hydroxylated α-Al2O3(0001) with a bridging OH density of 15.3 nm⁻², band of the Mo-Cl stretch of Cl bonded to Mo (3 modes per cell) at the reacting site after the step O-H* + MoCl5 → O-MoCl4* + HCl, cell area 1.4 nm² by DFT (PBEsol) (remark: the product may have lower forms) -> ⟨d⟩ of the stretching bonds 2.323 Å
Si(110) surface with all other sites capped by H, band of the antisymmetric Si-H stretch of SiH3 bonded to Ge (one mode per cell) at the reacting site after the step Si2H6(g) → SiH3* + SiH3* (at two bonded surface atoms (bare Si and bare Ge)), cell area 1.3 nm² by rev-vdW-DF2 (remark: the product may have lower forms) -> ⟨d⟩ of the stretching bonds 1.498 Å